Relaxed structures from a DFT study of the aqueous equilibrium [Ce(C6H5O7)(H2O)6] ⇌ [Ce(C6H5O7)(OH)(H2O)4]⁻ + H2O + H⁺; ligand, in any protonation state: citrate

They can include metastable forms and fragments. Learned potentials proposed many of the starting structures.

A dissolved species with 12 outer waters (6 C, 1 Ce, 40 H and 25 O atoms, charge -1, doublet), relaxed in B3LYP-D4 in a continuum of water:
72
pbc="F F F"
Ce 0.216 -0.377 -1.312
O -0.316 -0.714 1.218
C 0.648 -0.108 2.086
C 1.752 -1.139 2.341
C 2.401 -1.711 1.085
O 2.157 -1.175 -0.036
O 3.173 -2.699 1.218
C -0.031 0.282 3.418
C -1.224 1.211 3.214
O -2.09 0.833 2.363
O -1.306 2.284 3.869
C 1.233 1.172 1.405
O 0.789 1.471 0.254
O 2.094 1.829 2.026
H 1.334 -1.975 2.922
H 2.547 -0.693 2.957
H 0.703 0.733 4.092
H -0.406 -0.643 3.885
O -2.206 0.195 -0.961
O 1.698 -3.366 -2.983
O -0.398 -2.659 -1.373
O 2.125 -0.667 -3.047
O -1.031 -0.697 -3.706
H -0.386 -0.964 -4.378
H 2.469 -3.498 -2.385
H -2.971 -0.095 -1.508
H 1.994 -1.617 -3.295
H -0.377 -3.142 -0.534
H 1.967 -0.088 -3.83
H -1.181 -0.268 1.415
H -2.486 1.02 -0.516
H 0.929 -3.194 -2.375
H -1.624 -1.475 -3.585
O -0.253 1.872 -2.706
H -0.648 2.583 -2.134
H -0.993 1.53 -3.235
O -4.36 -0.812 -2.34
H -4.502 -0.407 -3.209
H -3.818 -1.622 -2.517
O 3.991 -3.513 -1.327
H 3.703 -3.271 -0.414
H 4.366 -2.675 -1.678
O -2.986 4.223 2.765
H -2.418 3.542 3.197
H -3.226 3.802 1.919
O 3.778 -3.699 3.685
H 3.555 -3.333 2.792
H 4.538 -4.278 3.531
O 2.924 2.095 4.661
H 2.643 1.923 3.735
H 2.102 2.413 5.097
O 0.492 2.951 5.79
H 0.436 3.915 5.867
H -0.163 2.713 5.082
O 1.635 1.415 -4.734
H 0.997 1.756 -4.069
H 1.12 1.322 -5.549
O -2.558 -2.794 -2.774
H -2.655 -3.657 -3.202
H -1.741 -2.85 -2.164
O 4.768 -0.972 -2.268
H 5.326 -0.94 -3.059
H 3.858 -0.763 -2.587
O -3.239 2.378 0.515
H -2.884 1.845 1.276
H -4.1 1.966 0.267
O -1.378 3.7 -1.052
H -2.073 3.255 -0.511
H -1.826 4.443 -1.481
O -5.488 1.018 -0.404
H -5.982 0.546 0.284
H -5.145 0.316 -0.993

A dissolved species with 12 outer waters (6 C, 1 Ce, 40 H and 25 O atoms, charge -1, doublet), relaxed in B3LYP-D4 in a continuum of water:
72
pbc="F F F"
Ce 0.163 0.306 -1.307
O -0.232 -0.476 1.138
C 0.694 0.104 2.072
C 1.867 -0.869 2.196
C 2.453 -1.314 0.857
O 2.168 -0.673 -0.195
O 3.218 -2.318 0.86
C -0.032 0.309 3.42
C -1.288 1.163 3.236
O -2.144 0.723 2.398
O -1.419 2.24 3.869
C 1.184 1.497 1.564
O 0.716 1.902 0.444
O 1.976 2.131 2.275
H 1.54 -1.765 2.743
H 2.676 -0.413 2.787
H 0.651 0.767 4.143
H -0.337 -0.68 3.796
O -2.245 1.026 -0.592
O 1.463 -2.53 -3.346
O -0.697 -1.81 -1.826
O 2.033 0.158 -3.083
O -1.704 -0.917 -4.294
H -0.978 -1.14 -4.92
H 2.146 -2.909 -2.742
H -2.785 0.216 -0.775
H 1.958 -0.797 -3.326
H -0.625 -2.47 -1.111
H 1.837 0.673 -3.899
H -1.14 -0.189 1.432
H -2.304 1.17 0.368
H 0.663 -2.351 -2.782
H -1.436 -1.368 -3.463
O -0.867 1.521 -3.362
H -1.477 2.26 -3.106
H -1.38 0.778 -3.767
O -2.211 3.704 -2.466
H -3.151 3.548 -2.293
H -1.804 3.829 -1.568
O 3.124 -2.02 5.293
H 3.576 -2.4 6.06
H 3.373 -2.607 4.539
O -0.4 -3.247 0.708
H -0.359 -2.303 0.976
H -1.253 -3.562 1.042
O -2.662 4.096 2.164
H -2.196 3.532 2.824
H -3.439 3.542 1.935
O -3.314 -1.377 -1.259
H -3.825 -1.371 -2.082
H -2.379 -1.597 -1.532
O 0.553 -1.647 -5.804
H 0.99 -2.057 -5.023
H 0.405 -2.379 -6.421
O 1.203 1.817 -5.128
H 0.974 1.341 -5.94
H 0.372 1.826 -4.594
O -0.982 4.085 -0.045
H -1.595 4.093 0.73
H -0.351 3.359 0.145
O 3.394 -3.516 -1.609
H 4.276 -3.328 -1.962
H 3.368 -3.049 -0.734
O 3.814 -3.633 3.145
H 3.268 -4.433 3.143
H 3.571 -3.155 2.308
O -4.522 1.991 1.887
H -4.73 1.715 0.982
H -3.7 1.49 2.118
O 0.496 3.235 5.553
H -0.19 2.855 4.95
H -0.009 3.669 6.256

A dissolved species (6 C, 1 Ce, 13 H and 11 O atoms, doublet), relaxed in B3LYP-D4 in a continuum of water:
31
pbc="F F F"
Ce -0.223 1.824 1.297
O -0.665 -2.693 -2.793
C -0.499 -1.741 -1.749
C -1.353 -0.49 -2.124
C -1.339 0.626 -1.099
O -1.98 0.471 -0.015
O -0.612 1.647 -1.283
C 1.023 -1.466 -1.726
C 1.561 -0.352 -0.835
O 1.105 -0.284 0.368
O 2.419 0.434 -1.275
C -1.071 -2.4 -0.457
O -2.002 -3.186 -0.56
O -0.544 -2.107 0.704
H -2.389 -0.834 -2.255
H -0.972 -0.121 -3.085
H 1.324 -1.255 -2.76
H 1.531 -2.396 -1.419
O 1.613 1.619 3.121
O 1.895 2.739 0.147
O -1.195 -0.024 2.844
O -1.221 3.701 1.774
H -1.239 -0.861 2.347
H -1.653 4.548 1.932
H 1.316 1.346 4.004
H 2.602 3.008 0.755
H -1.52 -3.136 -2.65
H -0.677 -0.225 3.64
H 2.258 1.971 -0.364
H 0.186 -1.36 0.628
H 2.32 0.995 2.888

A dissolved species (6 C, 1 Ce, 17 H and 13 O atoms, doublet), relaxed in B3LYP-D4 in a continuum of water:
37
pbc="F F F"
Ce -0.485 0.521 -2.115
O 0.07 0.899 1.709
C 0.854 -0.231 2.116
C 0.02 -1.504 1.823
C 0.731 -2.847 1.842
O 1.528 -3.117 2.856
O 0.54 -3.682 0.964
C 2.225 -0.187 1.42
C 2.282 -0.277 -0.108
O 1.206 -0.492 -0.759
O 3.404 -0.142 -0.639
C 1.087 -0.066 3.649
O 0.742 1.023 4.154
O 1.609 -1.038 4.271
H -0.799 -1.566 2.56
H -0.432 -1.402 0.834
H 2.865 -0.994 1.809
H 2.725 0.753 1.703
O -2.936 0.778 -3.031
O -1.513 -1.86 -1.863
O 0.301 -0.265 -4.011
O -2.058 0.575 0.001
O 0.518 2.407 -0.578
O -0.501 2.768 -3.439
H 0.01 1.454 2.52
H 1.609 -2.302 3.492
H -3.171 1.685 -3.282
H -3.631 0.498 -2.414
H -2.193 -1.941 -1.175
H -1.905 -2.251 -2.659
H 0.694 -0.683 -4.785
H -2.651 1.342 0.025
H -1.418 0.709 0.739
H 0.013 3.232 -0.516
H 0.456 1.989 0.311
H -0.999 3.511 -3.062
H -0.798 2.703 -4.36

A dissolved species (6 C, 1 Ce, 13 H and 11 O atoms, doublet), relaxed in B3LYP-D4 in a continuum of water:
31
pbc="F F F"
Ce -0.237 1.849 1.255
O -0.625 -2.712 -2.789
C -0.474 -1.748 -1.754
C -1.304 -0.493 -2.166
C -1.318 0.63 -1.147
O -2.005 0.495 -0.091
O -0.569 1.64 -1.31
C 1.05 -1.491 -1.696
C 1.577 -0.368 -0.81
O 1.096 -0.282 0.383
O 2.45 0.406 -1.241
C -1.084 -2.384 -0.468
O -2.023 -3.16 -0.583
O -0.581 -2.083 0.701
H -2.338 -0.831 -2.329
H -0.888 -0.133 -3.116
H 1.38 -1.301 -2.725
H 1.539 -2.421 -1.361
O 1.557 1.619 3.109
O 1.918 2.728 0.149
O -1.272 0.016 2.777
O -1.199 3.7 1.897
H -1.301 -0.824 2.285
H -1.611 4.531 2.156
H 1.235 1.385 3.994
H 2.616 2.995 0.768
H -1.488 -3.145 -2.661
H -0.78 -0.179 3.59
H 2.282 1.952 -0.349
H 0.161 -1.346 0.632
H 2.235 0.955 2.902

A dissolved species (6 C, 1 Ce, 15 H and 12 O atoms, doublet), relaxed in B3LYP-D4 in a continuum of water:
34
pbc="F F F"
Ce -0.759 1.165 -0.172
O 0.655 -0.876 -0.492
C 1.137 -1.455 0.729
C 2.469 -0.781 1.068
C 2.456 0.747 1.202
O 1.392 1.394 0.901
O 3.506 1.297 1.591
C 1.308 -2.97 0.506
C 0.033 -3.661 -0.003
O -0.668 -3.014 -0.86
O -0.241 -4.809 0.404
C 0.115 -1.215 1.885
O -0.867 -0.439 1.637
O 0.319 -1.777 2.974
H 2.873 -1.2 2.001
H 3.194 -1.025 0.274
H 1.654 -3.452 1.428
H 2.086 -3.117 -0.263
O -0.202 3.71 -0.614
O 0.159 1.19 -2.61
O -2.845 2.256 -1.327
O -2.376 -0.715 -0.987
O -1.864 2.432 1.802
H -2.74 3.171 -1.634
H -2.743 -0.658 -1.882
H -1.586 2.112 2.675
H 0.523 0.336 -2.892
H 0.735 3.918 -0.467
H 0.078 -1.597 -0.892
H -1.959 -1.601 -0.927
H -0.479 1.436 -3.299
H -3.259 1.782 -2.065
H -0.392 4.027 -1.511
H -1.714 3.391 1.82

A dissolved species (6 C, 1 Ce, 17 H and 13 O atoms, doublet), relaxed in B3LYP-D4 in a continuum of water:
37
pbc="F F F"
Ce -0.247 -0.876 1.236
O 0.104 -0.1 -1.202
C -0.384 1.046 -1.914
C -0.732 2.196 -0.933
C -1.884 1.873 0.013
O -1.66 1.001 0.93
O -2.98 2.447 -0.127
C 0.718 1.512 -2.893
C 2.081 1.746 -2.229
O 2.474 0.842 -1.406
O 2.748 2.755 -2.531
C -1.667 0.655 -2.702
O -2.064 1.464 -3.572
O -2.248 -0.428 -2.4
H 0.165 2.415 -0.334
H -0.989 3.087 -1.519
H 0.864 0.725 -3.652
H 0.396 2.422 -3.41
O 1.159 -2.635 -0.049
O -2.056 -1.875 -0.232
O 1.451 -2.01 2.893
O 1.813 0.682 1.243
O -0.475 0.262 3.569
O -1.588 -2.582 2.626
H 1.1 0.014 -1.215
H 1.36 -2.418 -0.973
H 2.01 -2.873 0.353
H -1.918 -2.794 -0.505
H -2.08 -1.332 -1.081
H 2.304 -1.56 3.004
H 1.12 -2.149 3.794
H 2.178 0.84 0.339
H 2.57 0.454 1.803
H 0.348 0.348 4.077
H -0.834 1.162 3.51
H -2.026 -3.292 2.13
H -1.13 -3.022 3.359

A dissolved species (6 C, 1 Ce, 15 H and 12 O atoms, doublet), relaxed in B3LYP-D4 in a continuum of water:
34
pbc="F F F"
Ce -0.553 0.147 1.293
O 0.782 -0.564 -0.711
C 1.02 0.472 -1.674
C 2.303 1.202 -1.267
C 2.339 1.816 0.138
O 1.407 1.541 0.971
O 3.308 2.554 0.414
C 1.16 -0.186 -3.06
C -0.039 -1.067 -3.445
O -0.404 -1.107 -4.638
O -0.579 -1.75 -2.504
C -0.171 1.481 -1.691
O -1.023 1.384 -0.746
O -0.212 2.327 -2.601
H 2.524 1.998 -1.992
H 3.14 0.486 -1.321
H 1.324 0.577 -3.829
H 2.049 -0.839 -3.04
O 0.144 0.904 3.686
O -2.158 -1.329 -0.149
O -2.54 1.703 1.886
O 0.751 -2.01 1.846
O -2.013 -1.2 3.008
H -3.179 1.859 1.173
H -2.381 -2.203 0.205
H -2.97 -1.053 2.943
H 1.14 -2.473 1.087
H -0.039 0.284 4.41
H 0.236 -1.242 -1.215
H 0.322 -2.698 2.379
H -1.906 -2.164 3.026
H -1.785 -1.493 -1.042
H 1.074 1.16 3.793
H -3.071 1.481 2.668

A dissolved species (6 C, 1 Ce, 15 H and 12 O atoms, doublet), relaxed in B3LYP-D4 in a continuum of water:
34
pbc="F F F"
Ce 0.353 1.126 0.716
O -0.094 -1.265 0.092
C 0.02 -1.545 -1.311
C 1.481 -1.903 -1.597
C 2.54 -0.864 -1.207
O 2.192 0.166 -0.53
O 3.716 -1.086 -1.559
C -0.926 -2.714 -1.644
C -2.384 -2.461 -1.223
O -3.307 -2.9 -1.939
O -2.564 -1.833 -0.119
C -0.385 -0.292 -2.149
O -0.56 0.798 -1.51
O -0.5 -0.42 -3.38
H 1.726 -2.827 -1.048
H 1.607 -2.131 -2.665
H -0.579 -3.603 -1.091
H -0.882 -2.947 -2.714
O -2.216 0.799 0.993
O 2.453 2.24 1.785
O 0.458 -0.309 2.869
O -0.513 2.699 2.643
O 0.288 3.461 -0.376
H -0.297 3.545 -1.146
H -1.371 3.117 2.47
H 2.345 3.129 2.159
H -2.508 -0.037 0.571
H -0.006 0.043 3.645
H -1.058 -1.458 0.299
H -2.543 0.756 1.905
H 3.214 2.306 1.186
H 0.158 -1.228 2.783
H 0.077 3.429 2.89
H 0.064 4.209 0.201

A dissolved species (6 C, 1 Ce, 13 H and 11 O atoms, doublet), relaxed in B3LYP-D4 in a continuum of water:
31
pbc="F F F"
Ce -0.107 0.467 -1.575
O -0.481 0.303 0.873
C -0.053 -0.937 1.458
C -1.216 -1.928 1.352
C -1.782 -2.191 -0.05
O -1.402 -1.458 -1.032
O -2.616 -3.108 -0.169
C 0.334 -0.663 2.923
C 1.374 0.459 3.081
O 2.238 0.366 3.975
O 1.264 1.462 2.287
C 1.182 -1.5 0.687
O 1.465 -0.947 -0.43
O 1.801 -2.456 1.181
H -2.052 -1.546 1.962
H -0.924 -2.894 1.788
H -0.574 -0.341 3.462
H 0.698 -1.58 3.399
O -1.885 2.272 -1.142
O -1.254 0.277 -3.904
O 1.767 0.135 -3.328
O 1.591 2.127 -0.515
H -1.788 3.124 -1.597
H -2.224 0.298 -3.924
H 1.428 3.077 -0.625
H 2.673 0.137 -2.981
H 0.093 0.997 1.331
H -2.026 2.494 -0.208
H 1.787 0.71 -4.109
H -0.968 0.862 -4.623
H 1.659 1.982 0.452

A dissolved species (6 C, 1 Ce, 15 H and 12 O atoms, doublet), relaxed in B3LYP-D4 in a continuum of water:
34
pbc="F F F"
Ce 0.405 -0.655 1.186
O -0.831 0.548 -0.638
C -0.226 0.44 -1.934
C -0.773 -0.826 -2.6
C -0.578 -2.149 -1.85
O -0.143 -2.133 -0.646
O -0.879 -3.198 -2.455
C -0.587 1.703 -2.738
C -0.206 3.013 -2.028
O -0.36 3.044 -0.755
O 0.192 3.979 -2.709
C 1.326 0.333 -1.8
O 2.012 0.406 -2.833
O 1.793 0.157 -0.624
H -1.859 -0.699 -2.742
H -0.337 -0.936 -3.604
H -1.682 1.717 -2.877
H -0.125 1.668 -3.731
O -0.236 -2.872 2.431
O 0.651 -0.222 3.772
O -2.006 -0.132 1.971
O 2.659 -1.847 1.588
O 0.801 1.908 1.617
H 0.285 0.601 4.13
H -2.106 0.19 2.881
H -1.026 -2.817 2.992
H 0.523 2.437 0.84
H 3.426 -1.468 1.129
H -0.796 1.533 -0.435
H -2.504 0.492 1.42
H -0.416 -3.6 1.814
H 2.949 -1.992 2.502
H 0.349 2.303 2.377
H 0.307 -0.925 4.346

A dissolved species (6 C, 1 Ce, 15 H and 12 O atoms, doublet), relaxed in B3LYP-D4 in a continuum of water:
34
pbc="F F F"
Ce 0.737 -1.15 0.337
O -0.593 0.629 -0.835
C -0.513 1.926 -0.229
C 0.707 2.643 -0.817
C 2.067 1.952 -0.659
O 2.115 0.746 -0.229
O 3.08 2.603 -0.984
C -1.818 2.681 -0.545
C -3.084 1.918 -0.123
O -3.072 0.646 -0.287
O -4.061 2.559 0.318
C -0.345 1.792 1.317
O -0.097 0.626 1.771
O -0.443 2.819 2.011
H 0.787 3.653 -0.389
H 0.542 2.773 -1.9
H -1.807 3.673 -0.079
H -1.875 2.823 -1.637
O -1.8 -1.757 0.647
O 1.512 -1.784 2.713
O 0.471 -1.798 -2.154
O 3.03 -2.327 -0.116
O 0.372 -3.774 0.388
H 3.733 -1.707 -0.37
H 1.555 -2.728 2.935
H -2.37 -0.969 0.526
H 1.094 -4.315 0.033
H 0.198 -2.711 -2.339
H 3.032 -3.009 -0.807
H -1.569 0.394 -0.775
H -0.432 -4.106 -0.041
H 1.035 -1.366 3.448
H -0.151 -1.237 -2.644
H -2.036 -2.121 1.514

A dissolved species (6 C, 1 Ce, 19 H and 14 O atoms, doublet), relaxed in B3LYP-D4 in a continuum of water:
40
pbc="F F F"
Ce 1.241 -0.22 1.009
O -1.562 -0.831 -1.978
C -1.957 0.474 -1.552
C -2.743 1.161 -2.685
C -1.982 1.25 -4.016
O -2.234 2.212 -4.781
O -1.158 0.315 -4.279
C -2.859 0.305 -0.313
C -2.132 -0.324 0.869
O -1.113 0.314 1.306
O -2.518 -1.411 1.356
C -0.704 1.329 -1.184
O 0.422 0.741 -1.135
O -0.868 2.543 -0.928
H -3.655 0.569 -2.874
H -3.062 2.162 -2.372
H -3.726 -0.307 -0.596
H -3.218 1.297 -0.002
O 2.809 -2.224 1.652
O 1.453 0.444 3.519
O 3.015 -0.562 -0.922
O -0.031 -2.017 2.505
O 1.083 2.432 1.095
O 0.319 -2.087 -0.512
O 3.646 0.805 1.539
H -0.147 -2.784 -0.027
H 4.248 0.483 0.849
H 2.635 -2.618 2.522
H 3.32 -1.479 -1.014
H 1.67 1.37 3.711
H 0.739 2.764 1.939
H -0.971 -1.942 2.209
H -1.247 -0.69 -2.914
H 0.22 -2.941 2.353
H 2.587 -0.353 -1.768
H 0.653 0.256 4.034
H 3.75 -1.988 1.665
H 4.043 0.521 2.378
H -0.372 -1.647 -1.078
H 0.407 2.677 0.42

A dissolved species (6 C, 1 Ce, 17 H and 13 O atoms, doublet), relaxed in B3LYP-D4 in a continuum of water:
37
pbc="F F F"
Ce -0.873 0.852 0.529
O 0.188 -0.885 -0.979
C 1.327 -1.588 -0.469
C 2.578 -0.659 -0.435
C 2.368 0.563 0.452
O 1.48 1.403 0.065
O 2.997 0.681 1.526
C 1.586 -2.816 -1.351
C 1.688 -2.501 -2.853
O 0.974 -1.544 -3.302
O 2.432 -3.219 -3.56
C 0.977 -1.958 0.992
O 0.187 -1.14 1.573
O 1.496 -2.954 1.524
H 2.776 -0.321 -1.463
H 3.438 -1.24 -0.08
H 0.742 -3.517 -1.235
H 2.493 -3.337 -1.023
O 0.421 1.528 2.796
O -2.559 1.201 2.516
O -3.178 1.414 -0.602
O -1.084 3.444 0.872
O -2.585 -1.168 0.573
O -0.626 1.91 -1.855
H -1.918 3.726 1.28
H 0.359 2.489 2.915
H -3.143 0.432 2.614
H -2.08 -1.948 0.852
H 0.296 1.767 -2.123
H -3.949 1.262 -0.032
H -2.941 -1.399 -0.3
H 0.302 -0.918 -1.98
H 1.364 1.364 2.584
H -1.02 3.956 0.05
H -1.161 1.501 -2.554
H -3.252 2.339 -0.884
H -2.1 1.279 3.367

A dissolved species (6 C, 1 Ce, 15 H and 12 O atoms, doublet), relaxed in B3LYP-D4 in a continuum of water:
34
pbc="F F F"
Ce -1.147 -0.353 0.135
O 0.73 1.3 0.067
C 2.083 0.887 -0.181
C 2.154 -0.208 -1.284
C 1.105 -0.028 -2.377
O -0.098 -0.347 -2.061
O 1.433 0.405 -3.5
C 2.674 0.378 1.135
C 1.913 -0.758 1.832
O 0.752 -1.096 1.408
O 2.466 -1.3 2.809
C 2.832 2.165 -0.678
O 4.071 2.103 -0.831
O 2.09 3.165 -0.895
H 1.983 -1.191 -0.823
H 3.163 -0.202 -1.714
H 3.707 0.04 0.973
H 2.725 1.21 1.857
O -2.309 -1.809 2.001
O -3.677 -0.698 -0.439
O -1.71 1.223 2.113
O -2.058 1.83 -0.966
O -1.101 -2.831 -0.685
H -2.829 -2.564 1.682
H -3.922 -0.562 -1.369
H -1.783 -3.431 -0.342
H -2.999 2.025 -0.834
H -1.613 2.171 1.927
H -1.101 -2.962 -1.646
H -1.924 1.852 -1.927
H -2.588 1.128 2.514
H 0.69 2.21 -0.318
H -1.668 -2.189 2.623
H -4.047 -1.564 -0.204

A dissolved species (6 C, 1 Ce, 15 H and 12 O atoms, doublet), relaxed in B3LYP-D4 in a continuum of water:
34
pbc="F F F"
Ce 0.149 0.369 -1.201
O -0.292 -2.209 3.451
C -0.283 -1.3 2.355
C -1.249 -0.125 2.686
C -1.615 0.79 1.521
O -0.666 1.372 0.885
O -2.823 0.93 1.216
C 1.17 -0.768 2.122
C 1.96 -1.468 1.019
O 1.921 -0.928 -0.147
O 2.594 -2.512 1.272
C -0.843 -2.083 1.131
O -0.92 -1.425 0.039
O -1.2 -3.264 1.261
H -0.772 0.485 3.47
H -2.173 -0.553 3.097
H 1.705 -0.882 3.074
H 1.123 0.298 1.88
O 1.934 2.208 -0.716
O -0.542 -1.289 -3.081
O -0.239 2.317 -2.917
O 1.993 0.213 -3.088
O -2.45 0.769 -1.512
H 2.299 -0.692 -3.259
H 2.431 2.033 0.099
H -0.801 3.054 -2.63
H -0.556 -0.938 -3.985
H -2.764 0.949 -0.592
H -1.412 -1.699 -2.951
H 0.059 -1.753 4.231
H -2.665 1.565 -2.022
H 2.792 0.704 -2.837
H 1.57 3.101 -0.601
H 0.564 2.73 -3.272

A dissolved species with 12 outer waters (6 C, 1 Ce, 39 H and 24 O atoms, doublet), relaxed in B3LYP-D4 in a continuum of water:
70
pbc="F F F"
Ce 0.283 0.634 0.811
O 1.774 0.032 -1.16
C 2.037 1.11 -2.075
C 3.189 1.957 -1.517
C 3.039 2.566 -0.12
O 2.15 2.098 0.678
O 3.828 3.476 0.197
C 2.432 0.506 -3.434
C 1.399 -0.463 -4.009
O 1.27 -0.567 -5.247
O 0.715 -1.151 -3.169
C 0.758 1.99 -2.213
O -0.113 1.858 -1.286
O 0.665 2.77 -3.172
H 3.41 2.77 -2.223
H 4.09 1.322 -1.479
H 2.636 1.303 -4.158
H 3.367 -0.063 -3.297
O 0.528 0.274 3.363
O -1.568 -0.711 -0.219
O -1.828 1.711 1.807
O 0.889 -1.854 1.121
O -1.115 -1.934 3.009
H -2.425 0.951 2.048
H -1.791 -1.549 0.212
H -1.963 -1.477 2.77
H 0.769 -2.372 0.282
H 0.003 -0.55 3.486
H 1.264 -0.626 -1.717
H 0.174 -2.131 1.742
H -1.356 -2.642 3.623
H -1.732 -0.841 -1.188
H 1.458 0.078 3.661
H -1.586 2.142 2.662
O -4 0.866 -1.878
H -3.519 1.61 -1.435
H -3.296 0.348 -2.314
O -3.324 -0.456 2.386
H -3.891 -0.599 1.586
H -3.944 -0.314 3.14
O -2.569 2.877 -0.643
H -2.459 2.58 0.286
H -1.693 2.651 -1.034
O -4.919 -0.709 0.176
H -4.584 -0.155 -0.576
H -4.955 -1.612 -0.176
O 3.394 -2.135 2.109
H 3.571 -3.045 2.395
H 2.454 -2.13 1.792
O -0.757 2.562 4.186
H -1.296 2.422 4.98
H -0.238 1.731 4.073
O -1.956 -0.925 -2.88
H -1 -1.015 -3.126
H -2.378 -1.745 -3.179
O 3.095 -0.2 4.016
H 3.237 -0.555 4.906
H 3.3 -0.947 3.4
O 0.655 -3.232 -1.223
H 0.674 -2.624 -1.989
H -0.197 -3.689 -1.292
O 4.145 -1.432 -0.536
H 3.994 -1.714 0.389
H 3.342 -0.919 -0.76
O -5.044 0.015 4.494
H -4.694 0.677 5.11
H -5.222 -0.762 5.047
O 2.785 0.893 -6.999
H 2.401 0.692 -7.865
H 2.237 0.375 -6.357

A dissolved species with 12 outer waters (6 C, 1 Ce, 39 H and 24 O atoms, doublet), relaxed in B3LYP-D4 in a continuum of water:
70
pbc="F F F"
Ce 0.403 0.658 1.228
O 1.737 0.213 -0.913
C 1.601 1.211 -1.934
C 2.72 2.231 -1.7
C 2.804 2.707 -0.25
O 1.786 2.582 0.498
O 3.885 3.215 0.151
C 1.705 0.528 -3.315
C 0.655 -0.579 -3.481
O -0.089 -0.599 -4.483
O 0.603 -1.438 -2.529
C 0.206 1.896 -1.838
O -0.548 1.546 -0.875
O -0.114 2.713 -2.723
H 2.575 3.115 -2.34
H 3.685 1.785 -1.98
H 1.604 1.273 -4.111
H 2.702 0.065 -3.392
O 1.39 1.74 3.308
O -0.818 -1.262 -0.077
O -1.8 1.685 1.989
O 2.143 -1.19 1.653
O -0.582 -0.969 3.043
H -2.299 2.101 1.242
H -0.815 -2.218 0.173
H -1.565 -0.974 2.994
H 2.705 -1.36 0.881
H 1.321 1.174 4.112
H 1.406 -0.634 -1.319
H 1.701 -2.049 1.861
H -0.276 -1.891 2.872
H -0.512 -1.261 -1.008
H 2.321 2.064 3.229
H -2.399 0.984 2.336
O -4.188 0.847 -1.926
H -5.056 0.877 -2.355
H -3.522 0.926 -2.657
O 3.901 2.795 2.899
H 4.643 2.193 3.062
H 3.931 2.983 1.928
O -3.264 -0.551 2.643
H -3.537 -0.734 1.707
H -4.052 -0.655 3.196
O -2.888 2.76 -0.294
H -2.021 2.431 -0.64
H -3.532 2.187 -0.759
O -3.73 -3.766 0.147
H -3.786 -2.783 0.065
H -4.206 -3.979 0.964
O 6.136 3.347 -1.397
H 5.317 3.285 -0.845
H 6.861 3.156 -0.784
O -3.537 -1.03 -0.008
H -3.858 -0.395 -0.691
H -2.554 -1.033 -0.104
O -2.286 1.239 -3.865
H -1.667 1.903 -3.495
H -1.692 0.51 -4.132
O -0.986 -3.99 0.234
H -1.974 -3.997 0.251
H -0.729 -4.092 -0.717
O -0.248 -4.008 -2.411
H 0.005 -3.059 -2.552
H -1.005 -4.157 -2.996
O 0.585 -3.329 2.322
H 0.044 -3.701 1.58
H 0.819 -4.071 2.899
O 0.698 -0.026 5.294
H 1.355 -0.685 5.565
H 0.183 -0.459 4.571

A dissolved species with 12 outer waters (6 C, 1 Ce, 41 H and 25 O atoms, doublet), relaxed in B3LYP-D4 in a continuum of water:
73
pbc="F F F"
Ce 0.066 0.74 1.23
O 0.989 -1.062 -0.243
C 2.27 -1.595 0.107
C 3.408 -0.655 -0.341
C 3.357 0.819 0.067
O 2.334 1.272 0.686
O 4.336 1.528 -0.244
C 2.433 -2.969 -0.569
C 2.206 -2.963 -2.085
O 1.417 -2.079 -2.565
O 2.759 -3.846 -2.779
C 2.28 -1.741 1.649
O 1.366 -1.096 2.274
O 3.157 -2.433 2.187
H 3.462 -0.662 -1.44
H 4.367 -1.064 0.011
H 1.688 -3.667 -0.15
H 3.425 -3.382 -0.351
O 0.92 1.977 3.343
O -1.731 0.406 3.237
O -3.667 1.432 0.248
O -1.538 2.869 1.182
O -1.951 -0.728 0.453
O -0.149 1.54 -1.156
H -1.657 3.109 2.129
H 1.007 1.339 4.095
H -2.587 0.11 2.894
H -1.97 -1.056 -0.477
H 0.502 1.139 -1.793
H -4.615 1.588 0.368
H -2.706 -0.097 0.501
H 0.891 -1.234 -1.218
H 0.202 2.576 3.63
H -2.388 2.443 0.911
H -1.038 1.449 -1.578
H -3.494 1.46 -0.724
H -1.345 -0.387 3.689
O -0.766 -2.533 -4.043
H -0.729 -2.007 -4.856
H 0.116 -2.403 -3.606
O 1.599 0.725 -3.013
H 1.54 -0.241 -3.139
H 1.122 1.162 -3.751
O -2.396 -1.477 -2.173
H -1.809 -1.87 -2.876
H -3.215 -1.995 -2.198
O -1.613 5.143 -0.451
H -2.538 5.222 -0.726
H -1.593 4.358 0.145
O -1.613 3.046 3.927
H -1.832 2.087 3.94
H -2.18 3.478 4.583
O 4.491 -5.661 -1.692
H 3.861 -5.004 -2.081
H 4.784 -6.198 -2.443
O -2.636 1.212 -2.246
H -2.623 0.228 -2.367
H -2.865 1.596 -3.105
O -2.161 -2.927 2.152
H -3.096 -3.053 2.372
H -2.143 -2.15 1.545
O -0.484 -1.882 4.095
H -1.123 -2.379 3.532
H 0.278 -1.722 3.488
O 0.183 2.54 -4.624
H -0.724 2.277 -4.843
H 0.089 3.165 -3.867
O 0.228 4.062 -2.267
H 0.206 3.206 -1.784
H -0.453 4.584 -1.789
O 1.022 0.209 5.459
H 0.381 -0.496 5.252
H 0.689 0.619 6.272
